We ran r²SCAN on a Ga atom (bonded to 4 O; 2.51 Å from the defect) at interstitial H (charge -1; as a hydroxyl; nearest metals Ga at 2.3 Å, Ga at 2.5 Å, In at 2.7 Å, In at 2.9 Å and Ga at 2.9 Å) in amorphous InGaZnO4 (cooled at 3 K/ps) (remark: such values missed their lab check; a learned potential made the glass; it may ionize in a larger cell; metals trap two of the electrons, and in HSE06 such forms are almost never as stable as charge +1; includes a lasting rearrangement of the glass) and found that its quadrupole interaction constant C_Q of the ⁷¹Ga nucleus is -16.8 MHz and its η$_{Q}$ is 0.35.

We ran HSE06 on r2SCAN geometries on a Ga atom (with a share of the trapped electrons; neighbours O at 1.88, 1.90 and 1.91 Å; nearest metal Ga at 2.49 Å; 3.48 Å from the defect) at interstitial H (charge -1; as a hydroxyl; nearest metals Ga at 2.6 Å, Ga at 2.6 Å, Ga at 2.8 Å, Ga at 2.8 Å and Ga at 2.9 Å) in amorphous Ga2O3 (remark: such values missed their lab check; a learned potential made the glass; metals trap two of the electrons, and in HSE06 such forms are almost never as stable as charge +1) and found that its quadrupole interaction constant C_Q of the ⁷¹Ga nucleus is -26.3 MHz and its η$_{Q}$ is 0.51.

When a Ga atom (neighbours O at 1.83, 1.89 and 1.93 Å; H at 1.55 Å; nearest metal Ga at 3.11 Å; 1.55 Å from the defect) at an O vacancy holding one H (charge -1; as H on metal; the missing O was bonded to 3 Ga; nearest metals Ga at 1.4 Å, In at 2.1 Å, Zn at 2.4 Å, Ga at 3.3 Å and Ga at 3.4 Å) in non-crystalline In–Ga–Zn oxide with [In]:[Ga]:[Zn] = 1:3:2 is calculated with r²SCAN (remark: such values missed their lab check; a learned potential made the glass; metals trap two of the electrons, and in HSE06 such forms are almost never as stable as charge +1), the quadrupole interaction constant C_Q of the ⁷¹Ga nucleus is -27.5 MHz and the η$_{Q}$ is 0.38.